Simulation summary

GGA-PBEsol gives wurtzite aluminum antimonide a theoretical direct gap Eg,dir of 0.957 eV. In the lab, AlSb (F-43m) shows a smallest direct gap of 2.2 eV.
HSE06@PBE gives Zr3N2O3 (Cmc21) a theoretical direct gap Eg,dir of 4.348 eV.
optB88-vdW gives ordered In0.25Ga0.75Se (P3m1, #156) a theoretical direct gap Eg,dir of 0.577 eV.
GGA-PBE gives Li2CdSiTe4 (I-4, #82) (strained +4.5% in shear between [100] and [001]) a theoretical direct gap Eg,dir of 1.699 eV.
GGA-PBEsol gives GeHfO4 (F-43m, #216) (remark: doubtful) a theoretical direct gap Eg,dir of 4.551 eV.
B3LYP predicts that ordered GeSe0.5Te0.5 (R-3m, #166) has a theoretical direct gap Eg,dir of 1.126 eV.
HSE predicts that InAl2P3 (P3m1, #156) has a theoretical direct gap Eg,dir of 2.816 eV.
PBE0@PBE gives Ga2AlAs3 (P3m1, #156) (under biaxial strain of -0.75% in the (0001) plane) a theoretical direct gap Eg,dir of 2.286 eV.
PBE0@PBE gives Ruddlesden-Popper Ba2SnO4 (I4/mmm) a theoretical direct gap Eg,dir of 5.492 eV.
HSE06@PBE predicts that ordered Ge0.5Si0.5O2 (Pmmm, #47) (lattice parameters set to SnSiO4 values) has a theoretical direct gap Eg,dir of 2.403 eV.
GGA-PBE predicts that Ge2SiN4 (R3m) (-1.5% biaxial strain in the (0001) plane) has a theoretical direct gap Eg,dir of 1.924 eV.
HSE06@PBE gives lead zirconate (PbZrO3) (Amm2, #38) (-0.75% [010] uniaxial strain) a theoretical direct gap Eg,dir of 3.933 eV.